When P6/mmm AlB2(0001) on Pnma PbCl2(001) is calculated with r2SCAN+rVV10 with HSE06 band edges (remark: this method failed a lab check: a barrier's change between two metals on one substrate), the electron barrier is 2.77 eV.

When a C_{N} center in non-crystalline Si0.3636N0.1818O0.4545 (site-averaged) is calculated with HSE06 (remark: this method failed its lab check in oxides; a learned potential made the glass; HSE06 spreads holes too much in silica), the transition level above valence band (+1/0) is 0.53 eV, the transition level below conduction band (+1/0) is 4.92 eV, the transition level above valence band (0/-1) is 2.60 eV and the transition level below conduction band (0/-1) is 2.86 eV.

When SrZrN2 (10-14)/rhombohedral InSe (0001) is calculated with r2SCAN+rVV10, the interface dipole is -0.97 eV.

We ran r²SCAN on tetragonal KHgAsO4 (I-4) and found that its quadrupole coupling size (Hg) is 150 MHz and its highest NQR line (Hg) is 75.2 MHz.

When trigonal SrLaIrO6 (P-31c) is calculated with r²SCAN, the Curie temperature is 151 K, the spin wave stiffness is 196 meV Å² and the exchange stiffness is 1.1 pJ/m.

When rhombohedral Ca4PdAu2 (R-3m) is calculated with r²SCAN, the quadrupole coupling size (Au) is 69.2 MHz and the highest NQR line (Au) is 34.6 MHz.

When triclinic Mg4Pd7Au (P-1) is calculated with r²SCAN, the field gradient Vzz (Au) is 13.6 ×10²¹ V/m², the field gradient's asymmetry (Au) is 0.41, the quadrupole coupling size (Au) is 180 MHz and the highest NQR line (Au) is 92.7 MHz.

We ran r2SCAN+SOC on tetragonal CoPd9Zn2 (P4/mmm) and found that its orbital moments (spins along a, Co) is 0.085 μB.

When a Sb_{Sn} center in chalcopyrite zinc tin nitride is calculated with r2SCAN with HSE06 band edges (remark: further charges may be stable), the transition level above valence band (+1/0) is 1.17 eV.

When orthorhombic SrPtBi (Pnma) is calculated with r2SCAN+rVV10, the field gradient Vzz (Pt) is 7.43 ×10²¹ V/m² and the field gradient's asymmetry (Pt) is 0.48.

We ran r²SCAN on tetragonal Sc3Ru2Ir (P4/mmm) and found that its quadrupole coupling size (Ir) is 62.1 MHz and its highest NQR line (Ir) is 31.1 MHz.

When electron carriers in alpha-BaCaAlF7 is calculated with r2SCAN+SOC, the Seebeck coefficient at 300 K (doping 1e+18 per cm³) is -414 μV/K, the Seebeck coefficient at 300 K (doping 1e+19 per cm³) is -222 μV/K and the Seebeck coefficient at 300 K (doping 1e+20 per cm³) is -73 μV/K.